Simulation summary

[RPBE] the Ta adatom on Si-terminated C40 TaSi2(10-10), top atoms shifted to the lowest form found in the cut's own cell (remark: the same calculation in r2SCAN missed its lab check on pure metals' adatoms; its lowest form is Ta on Si's site plus Si adatom; a lower path may exist; this form of the face wouldn't be stable in equilibrium): migration energy barrier transverse to [010] = 2.04 eV, Q⊥ (E_f + Em) for diffusion perpendicular to [010], stoichiometric crystal at 300 °C = 3.57 eV, E_saddle (⊥ [010], relative to the unreconstructed defect) = 1.46 eV
[HSE06 on r2SCAN geometries] VN (space group P-6m2), Cu migration by the vacancy mechanism, on V's site, paired with a vacancy of V (remark: not checked against measurements; a structure wasn't relaxed in its final electronic state; a hybrid on so coarse a k-mesh is unreliable in a metal; activation energies built on it missed their lab check): migration barrier within the (001) plane = 2.09 eV
[optB86b-vdW on r2SCAN geometries] Ti2N (space group P42/mnm), Ta migration by the interstitial mechanism (remark: not checked against measurements): Em along [110] = 1.53 eV, migration barrier in all three dimensions = 1.61 eV, highest saddle-point energy along the Ta diffusion path relative to bulk Ta = 6.75 eV, energy of the true interstitial relative to the lowest-energy configuration, in which it occupies a host site = 0.88 eV, interstitial migration energy Em along a path that never takes a substitutional site = 0.73 eV
[optB86b-vdW on r2SCAN geometries] pentatitanium trisilicide (Ti₅Si₃) (space group P6₃/mcm), vacancy-assisted platinum migration, Ti-site substitutional–vacancy pair, vacancy also on the Ti site (remark: not checked against measurements; a lower electronic state may exist; activation energies built on it missed their lab check): Em along [001] = 2.74 eV, Em (3D), upper bound = 2.93 eV, peak energy of the highest impurity–vacancy exchange step, measured from the most strongly bound impurity–vacancy pair = 2.24 eV
[r²SCAN] Si-site vacancy at the Lu/Si-terminated surface of the CrB-type LuSi(001) slab, unreconstructed surface (remark: this method missed its lab check on pure metals' adatoms; may include the magnetism of the slab's underside; uses lower magnetic states in which it wasn't relaxed; this ideal face wouldn't be stable in equilibrium): Em (∥ [100]) = 1.32 eV, activation energy for diffusion along [100] (formation + migration), stoichiometric crystal at 300 °C = 2.29 eV, migration energy barrier transverse to [100] = 2.31 eV, Q⊥ (E_f + Em) for diffusion perpendicular to [100], stoichiometric crystal at 300 °C = 3.29 eV
[RPBE on r2SCAN geometries] TiTaN₂ (space group I4₁/amd), vacancy-assisted nickel migration, ordered alloy, substitutional on the N site, paired with a N vacancy (remark: not checked against measurements; activation energies built on it missed their lab check): migration barrier within the (001) plane = 2.50 eV, Em (3D), upper bound = 2.50 eV, peak energy of the highest impurity–vacancy exchange step, measured from the most strongly bound impurity–vacancy pair = 2.18 eV
[r²SCAN] diffusion of the Al self-interstitial along the coincidence interface of Al3Sc(111) with N-terminated WC-type TaN(0001), 1:4 lattice match, 0° rotation, strains of -1.6% and -1.6% in TaN (remark: this method missed its lab check; an idealized interface): activation energy for migration along [101̄] = 0.18 eV, activation energy for migration along [1̄21̄] = 0.18 eV, lowest activation energy for migration along the boundary minus that in the bulk = 0.10 eV, migration barrier in the easiest direction minus the bulk's, plus the segregation energy = -0.52 eV
[GGA-PBEsol] Al (space group Fm-3m), Pd migration by the vacancy mechanism, path: the lowest for long-range travel, on Al's site, paired with a vacancy of Al: migration energy ΔEm = 0.93 eV
[RPBE] Al₃Lu (space group Pm3̄m), point defect V_Lu (remark: the same calculation in r2SCAN missed its lab check on diffusion in compounds; a lower path may exist): migration energy ΔEm = 3.22 eV, Ea of diffusion including the defect formation energy, stoichiometric compound at 300 °C = 4.32 eV
[r²SCAN] orthorhombic nickel monosilicide (space group Pnma), vacancy-mediated germanium diffusion on the silicon sublattice, path: the lowest for long-range travel along one line (remark: not checked against measurements): migration energy ΔEm = 1.52 eV
[GGA-PBEsol] tetragonal germanium(IV) oxide, interstitial manganese diffusion, path: the lowest for long-range travel along one line, charge +3 (remark: not checked against measurements): migration energy ΔEm = 0.57 eV, migration volume ΔVm = ∂Em/∂P = 1.2 Å3
[r²SCAN] tantalum(IV) carbide (TaC) (space group Fm3̄m), interstitial manganese diffusion (remark: not checked against measurements): migration barrier in all three dimensions = 1.88 eV, highest saddle-point energy along the Mn diffusion path relative to bulk Mn = 8.01 eV
[optB86b-vdW on r2SCAN geometries] tungsten hemicarbide (W₂C) (space group P3̄1m), vacancy-assisted nickel migration, W-site substitutional–vacancy pair, vacancy also on the W site (remark: not checked against measurements; activation energies built on it missed their lab check): migration barrier within the (001) plane = 2.68 eV, Em (3D), upper bound = 2.70 eV, peak energy of the highest impurity–vacancy exchange step, measured from the most strongly bound impurity–vacancy pair = 1.24 eV
[PBEsol on r2SCAN geometries] titanium trialuminide (TiAl₃) (space group I4/mmm), vacancy-assisted cobalt migration, Al-site substitutional–vacancy pair, vacancy also on the Al site (remark: not checked against measurements; activation energies built on it missed their lab check): migration barrier within the (001) plane = 1.23 eV, Em (3D), upper bound = 1.79 eV, peak energy of the highest impurity–vacancy exchange step, measured from the most strongly bound impurity–vacancy pair = 1.23 eV
[RPBE] W self-adatom on the (310) face of BCC W, supercell enlarged to 156 sites, unreconstructed (remark: the same calculation in r2SCAN missed its lab check): Em (∥ [001]) = 1.90 eV, migration energy barrier transverse to [001] = 2.77 eV
[HSE06 on r2SCAN geometries] ZrN (space group Fm-3m), Cu migration by the vacancy mechanism, on N's site, paired with a vacancy of N (remark: not checked against measurements; a hybrid on so coarse a k-mesh is unreliable in a metal; activation energies built on it missed their lab check): migration barrier in all three dimensions = 2.99 eV
[RPBE] Mo adatom on Al-terminated A15 Mo3Al(110), most stable bulk-truncated termination (remark: the same calculation in r2SCAN missed its lab check on pure metals' adatoms; uses lower magnetic states in which it wasn't relaxed; this ideal face wouldn't be stable in equilibrium): Em (∥ [001]) = 0.90 eV, activation energy for diffusion along [001] (formation + migration), stoichiometric crystal at 300 °C = 1.80 eV
[r²SCAN] dimolybdenum nitride (Mo₂N) (space group I4₁/amd), vacancy-assisted gold migration, Mo-site substitutional–vacancy pair, vacancy also on the Mo site (remark: not checked against measurements; the host's order may not be its lowest; the perfect host can distort, which makes this less sure; activation energies built on it missed their lab check): migration barrier in all three dimensions = 3.20 eV, peak energy of the highest impurity–vacancy exchange step, measured from the most strongly bound impurity–vacancy pair = 2.59 eV
[RPBE] Zr-site vacancy at the Si/Zr-terminated surface of the CrB-type ZrSi(001) slab, unreconstructed surface (remark: the same calculation in r2SCAN missed its lab check on pure metals' adatoms; a lower path may exist; uses lower magnetic states in which it wasn't relaxed; this ideal face wouldn't be stable in equilibrium): migration energy barrier transverse to [100] = 3.64 eV, Q⊥ (E_f + Em) for diffusion perpendicular to [100], stoichiometric crystal at 300 °C = 4.20 eV
[r²SCAN] tantalum(III) nitride (TaN) (space group P6̄m2), vacancy-assisted silver migration, Ta-site substitutional–vacancy pair, vacancy also on the Ta site (remark: not checked against measurements; activation energies built on it missed their lab check): migration barrier within the (001) plane = 3.24 eV, Em (3D), upper bound = 4.62 eV, peak energy of the highest impurity–vacancy exchange step, measured from the most strongly bound impurity–vacancy pair = 1.61 eV
[GGA-PBEsol] the Lu adatom on Al-terminated C15 Al2Lu(111), ideal cut, lowest-energy termination (remark: the same calculation in r2SCAN missed its lab check on pure metals' adatoms): migration activation energy = 1.78 eV, Arrhenius activation energy for diffusion (formation + migration), stoichiometric material at 300 °C = 2.22 eV
[HSE06] β-carborundum, interstitial phosphorus diffusion, path: the lowest for long-range travel, charge +1 (remark: a change of spin could lower the barrier; not checked against measurements): migration energy ΔEm = 2.34 eV
[HSE06] diffusion of the O vacancy in bulk monoclinic ZrO2, charge +2 (remark: not checked against measurements; no finite-size charge correction): activation barrier for migration = 0.75 eV
[r²SCAN] diffusion of the interstitial H along the Σ7 (321)[-111] symmetric tilt grain boundary in diamond-cubic Si, charge -1 (remark: not checked against measurements; no finite-size charge correction): activation energy for migration along [1̄11] = 0.98 eV, activation energy for migration along [14̄5] = 0.98 eV, lowest activation energy for migration along the boundary minus that in the bulk = 0.56 eV
[PBEsol on r2SCAN geometries] TiSi2 (space group Fddd), Ni migration by the vacancy mechanism, on Ti's site, paired with a vacancy of Ti, axes a < b < c (remark: not checked against measurements; an upper bound; may be too low, as another hop didn't converge; activation energies built on it missed their lab check): Em along [110] = 4.12 eV, peak energy of the highest impurity–vacancy exchange step, measured from the most strongly bound impurity–vacancy pair = 3.08 eV
[r²SCAN] zirconium boride (ZrB₂) (space group P6/mmm), vacancy-assisted nickel migration, Zr-site substitutional–vacancy pair, vacancy also on the Zr site (remark: not checked against measurements; an upper bound; a lower path may be missing; activation energies built on it missed their lab check): migration barrier within the (001) plane = 4.06 eV, peak energy of the highest impurity–vacancy exchange step, measured from the most strongly bound impurity–vacancy pair = 0.79 eV
[r²SCAN] diffusion of the Sc vacancy along the coincidence interface of Al3Sc(111) with Ti-terminated TiN(111), 1:4 lattice match, 0° rotation, strains of -3.4% and -3.4% in TiN (remark: this method missed its lab check; an idealized interface): activation energy for migration along [101̄] = 2.44 eV, activation energy for migration along [1̄21̄] = 2.44 eV, lowest activation energy for migration along the boundary minus that in the bulk = -1.44 eV, migration barrier in the easiest direction minus the bulk's, plus the segregation energy = -1.32 eV
[r²SCAN] elemental tantalum (Ta) (space group P4₂/mnm), interstitial ruthenium diffusion (remark: not checked against measurements; activation energies built on it missed their lab check): Em along [001] = 1.35 eV, migration barrier in all three dimensions = 1.38 eV
[RPBE] diffusion of the interstitial C along the Σ5 (310)[001] symmetric tilt grain boundary in CsCl-type RuAl (remark: not checked against measurements): activation energy for migration along [001] = 0.46 eV, activation energy for migration along [13̄0] = 1.94 eV, lowest activation energy for migration along the boundary minus that in the bulk = -1.09 eV, migration barrier in the easiest direction minus the bulk's, plus the segregation energy = -1.90 eV
[RPBE] diffusion of the Si vacancy along the (211) twin boundary in C11b WSi2 (remark: not checked against measurements): activation energy for migration along [12̄0] = 0.88 eV, activation energy for migration along [215̄] = 0.88 eV, lowest activation energy for migration along the boundary minus that in the bulk = 0.26 eV, migration barrier in the easiest direction minus the bulk's, plus the segregation energy = -0.61 eV
[r²SCAN] TiC (space group Fm-3m), Ru migration by the vacancy mechanism, on Ti's site, paired with a vacancy of Ti (remark: not checked against measurements; an upper bound; a lower path may be missing; activation energies built on it missed their lab check): migration barrier in all three dimensions = 5.16 eV, peak energy of the highest impurity–vacancy exchange step, measured from the most strongly bound impurity–vacancy pair = 5.05 eV
[HSE06] zircon-type ZrSiO₄, interstitial arsenic diffusion, path: the lowest for long-range travel along one line, charge -1 (remark: not checked against measurements): migration energy ΔEm = 0.61 eV